{"compound": "rhombohedral LaMgAg4In2", "space_group": "R-3m, No. 166", "method": "r²SCAN", "indium 5s occupation number per atom": 1.4, "occupied In 5s band center relative to the Fermi level [eV]": -5.78, "indium 5p occupation number per atom": 2.8, "occupied In 5p band center relative to the Fermi level [eV]": -2.42}
{"compound": "orthorhombic Y6Ir2Sn", "space_group": "Immm, No. 71", "method": "r²SCAN", "yttrium 4d occupation number per atom": 2.0, "occupied Y 4d band center relative to the Fermi level [eV]": -1.92, "iridium 5d occupation number per atom": 8.1, "occupied Ir 5d band center relative to the Fermi level [eV]": -2.88, "tin 5s occupation number per atom": 1.4, "occupied Sn 5s band center relative to the Fermi level [eV]": -7.73}
{"compound": "Cs2SnBr2F4", "space_group": "I4/mmm", "method": "r2SCAN+rVV10", "bromine 4p occupation number per atom": 5.4, "bromine 4p band centre (filled states only, valence band top at zero) [eV]": -0.66, "fluorine 2p occupation number per atom": 5.7, "fluorine 2p band centre (filled states only, valence band top at zero) [eV]": -2.74}
{"compound": "trigonal RbTb(SeO4)2", "space_group": "P-3, No. 147", "method": "r²SCAN", "oxygen 2p occupation number per atom": 4.9, "oxygen 2p band centre (filled states only, valence band top at zero) [eV]": -1.85}
{"compound": "orthorhombic GeSe2", "space_group": "Fdd2, No. 43", "method": "r2SCAN+rVV10", "germanium 4s occupation number per atom": 1.3, "germanium 4s band centre (filled states only, valence band top at zero) [eV]": -9.33, "germanium 4p occupation number per atom": 2.3, "selenium 4p occupation number per atom": 4.3, "selenium 4p band centre (filled states only, valence band top at zero) [eV]": -2.09}
{"compound": "tetragonal CaAgZnGe2", "space_group": "I-4m2, No. 119", "method": "r²SCAN", "germanium 4p occupation number per atom": 3.7, "occupied Ge 4p band center relative to the Fermi level [eV]": -3.17}
{"compound": "orthorhombic Mg3In13", "space_group": "Amm2, No. 38", "method": "r²SCAN", "indium 5s occupation number per atom": 1.3, "occupied In 5s band center relative to the Fermi level [eV]": -4.72, "indium 5p occupation number per atom": 2.0, "occupied In 5p band center relative to the Fermi level [eV]": -3.47}
{"compound": "La8InAl7O24", "space_group": "Pm-3m", "method": "r²SCAN", "indium 5p occupation number per atom": 0.6, "indium 5p band centre (filled states only, valence band top at zero) [eV]": -3.97, "aluminum 3p occupation number per atom": 0.6, "aluminum 3p band centre (filled states only, valence band top at zero) [eV]": -3.89, "oxygen 2p occupation number per atom": 5.0, "oxygen 2p band centre (filled states only, valence band top at zero) [eV]": -2.19}
{"compound": "tetragonal TaNb6Pd", "space_group": "I4/mmm, No. 139", "method": "r²SCAN", "tantalum 5d occupation number per atom": 4.0, "occupied Ta 5d band center relative to the Fermi level [eV]": -1.75, "niobium 4d occupation number per atom": 4.2, "occupied Nb 4d band center relative to the Fermi level [eV]": -1.93, "palladium 4d occupation number per atom": 9.1, "occupied Pd 4d band center relative to the Fermi level [eV]": -3.93}
{"compound": "orthorhombic Mg3Rh2Ga3", "space_group": "Cmcm, No. 63", "method": "r²SCAN", "rhodium 4d occupation number per atom": 8.6, "occupied Rh 4d band center relative to the Fermi level [eV]": -2.52, "gallium 4s occupation number per atom": 1.3, "occupied Ga 4s band center relative to the Fermi level [eV]": -6.53, "gallium 4p occupation number per atom": 2.6, "occupied Ga 4p band center relative to the Fermi level [eV]": -3.27}
{"compound": "monoclinic C16H16N6", "space_group": "P2_1/c, No. 14", "method": "r2SCAN+rVV10", "carbon 2p occupation number per atom": 2.7, "carbon 2p band centre (filled states only, valence band top at zero) [eV]": -6.03, "hydrogen 1s occupation number per atom": 0.7, "hydrogen 1s band centre (filled states only, valence band top at zero) [eV]": -6.12, "nitrogen 2p occupation number per atom": 3.4, "nitrogen 2p band centre (filled states only, valence band top at zero) [eV]": -4.41}
{"compound": "tetragonal U4Al7Si5", "space_group": "I4/mmm, No. 139", "method": "r²SCAN", "silicon 3p occupation number per atom": 2.4, "occupied Si 3p band center relative to the Fermi level [eV]": -3.25}
{"compound": "ZrRuAl3", "space_group": "Pm-3m", "method": "r²SCAN", "zirconium 4d occupation number per atom": 3.2, "occupied Zr 4d band center relative to the Fermi level [eV]": -2.72, "ruthenium 4d occupation number per atom": 7.6, "occupied Ru 4d band center relative to the Fermi level [eV]": -2.69, "aluminum 3p occupation number per atom": 2.1, "occupied Al 3p band center relative to the Fermi level [eV]": -3.64}
{"compound": "monoclinic Ag4MnGe2S7", "space_group": "Cc, No. 9", "method": "r²SCAN", "germanium 4p occupation number per atom": 2.2, "sulfur 3p occupation number per atom": 4.8, "sulfur 3p band centre (filled states only, valence band top at zero) [eV]": -3.15}
{"compound": "orthorhombic UNb2O7", "space_group": "Cmcm, No. 63", "method": "r2SCAN+U", "uranium 6d occupation number per atom": 1.3, "occupied U 6d band center relative to the Fermi level [eV]": -5.86, "uranium 5f occupation number per atom": 2.6, "occupied U 5f band center relative to the Fermi level [eV]": -1.92, "niobium 4d occupation number per atom": 2.5, "occupied Nb 4d band center relative to the Fermi level [eV]": -6.42}
{"compound": "monoclinic Ti3Pd4As4", "space_group": "Pm, No. 6", "method": "r²SCAN", "titanium 3d occupation number per atom": 2.9, "occupied Ti 3d band center relative to the Fermi level [eV]": -2.22, "palladium 4d occupation number per atom": 9.2, "occupied Pd 4d band center relative to the Fermi level [eV]": -3.79, "arsenic 4s occupation number per atom": 1.6, "occupied As 4s band center relative to the Fermi level [eV]": -12.07}